formula	symmetry	case	theory	remark	result
SrZn2P2	P-3m1, trigonal	P = 3 GPa	vdW-DF-C09	-	electron effective mass 0.32 mₑ
Ca3NF3	Pm-3m, cubic	-	PET-MAD-S 1.6 (machine-learned potential)	-	speed of sound (longitudinal, polycrystalline) 7.447 km/s; polycrystalline transverse sound velocity 4.499 km/s; ΘD (elastic) 591.3 K
In5NP2As2	R3m, rhombohedral	-	MACE-MPA-0 (machine-learned potential)	-	minimum optical phonon frequency ω_min at the Γ point (imaginary modes negative) 33.55 cm^-1
Ba2TaSnO6	Fm-3m, cubic	-	MACE-MPA-0 (machine-learned potential)	without LO-TO splitting	ω_max(Γ) 614 cm^-1
SiH3I	Cmc21, orthorhombic	P = 4 GPa	HSE06+D3	-	theoretical minimum direct band gap 5.109 eV
InB4NSb4	R3m	-	DFT-LDA	-	formation energy 0.22 eV atom⁻¹
LaBiO4	C2/c	-	GGA-PBEsol	-	K0 119 GPa
In5AlAs2Sb4	P3m1, trigonal	(0001) plane strained biaxially by +1%	MACE-MPA-0 (machine-learned potential)	-	minimum optical phonon frequency ω_min at the Γ point (imaginary modes negative) 22.54 cm^-1
Cs2PbBr2ClI	I4mm, tetragonal	-	TASK	-	electron effective mass 0.30 mₑ
Ga5AlP4Sb2	Pmm2, orthorhombic	-	PBE0	-	theoretical minimum direct band gap 1.740 eV
HfRu2Si2	I4/mmm, tetragonal	constrained to the HfNi2Si2 lattice	MS0	-	electronic DOS in a window of about ±0.2 eV centered on the Fermi energy 0.569 states/eV per atom
tetragonal SrRuO3	I4/mcm, tetragonal	uniaxial strain ∥ [001]: +2%	r2SCAN meta-GGA	without LO-TO splitting	ω_max(Γ) 671 cm^-1
Ca3AuN	Pm-3m, cubic	under uniaxial strain of +2.4% in the [001] direction, other dimensions fixed	GGA-PBEsol	without LO-TO splitting	ω_max(Γ) 331 cm^-1
Ba3Ti2O7	Fmm2	-2.25% uniaxial strain along [010], other dimensions held	RS-DDH+SOC	-	theoretical electronic band gap 4.22 eV
Mg4AlSn	P4/mmm, tetragonal	-	PET-OMAD-S (machine-learned potential)	-	G_Hill 20.09 GPa; Young's modulus E in the Hill approximation 51.57 GPa; single-crystal elastic constant C11 64.52 GPa; single-crystal elastic constant C12 25.02 GPa; single-crystal elastic constant C13 28.87 GPa; single-crystal elastic constant C33 62.33 GPa
InAl3	Cmmm, orthorhombic	-	DFT-LDA	doubtful	average Fermi velocity 11.94 10⁵ m/s
CuPt-ordered In2AsSb	-	-	r2SCAN meta-GGA	-	formation energy -0.29 eV atom⁻¹
PtS2Cl6	P-1	-	HSE06+D3(BJ)	-	theoretical minimum direct band gap 3.161 eV
YCoH6	R-3m, rhombohedral	-	PET-OMat-S (machine-learned potential)	-	G_Hill 50.11 GPa; Young's modulus E in the Hill approximation 124.6 GPa; single-crystal elastic constant C11 166.4 GPa; single-crystal elastic constant C12 42.78 GPa; single-crystal elastic constant C13 40.07 GPa; single-crystal elastic constant C33 149.6 GPa
LuAuO2	P63/mmc, hexagonal	-	r²SCAN+D3(BJ)	-	directionally averaged hole effective mass (harmonic mean) 0.686 mₑ
ZrPdPt7	Fmm2, orthorhombic	-	r²SCAN+SOC	-	electronic DOS in a window of about ±0.4 eV centered on the Fermi energy 0.807 states/eV per atom; energy relative to the composition-weighted average of ZrPt8 and ZrPd8 in their I4/mmm forms -12.17 meV atom⁻¹
TiPtAg	I4mm	-	r2SCAN meta-GGA	without LO-TO splitting	ω_max(Γ) 242 cm^-1
Pb3CdTe4	Pmmm, orthorhombic	(001) plane strained biaxially by +1%	GFN1-xTB (tight binding)	-	V/N 30.2 Å³ per atom
CuAg3In	Cm, monoclinic	-	r2SCAN meta-GGA	-	electronic DOS in a window of about ±0.4 eV centered on the Fermi energy 0.276 states/eV per atom; highest Γ-point phonon frequency of the simulation cell 160.3 cm^-1; energy relative to the composition-weighted average of Ag4In and Cu4In in their I4/m forms 51.38 meV atom⁻¹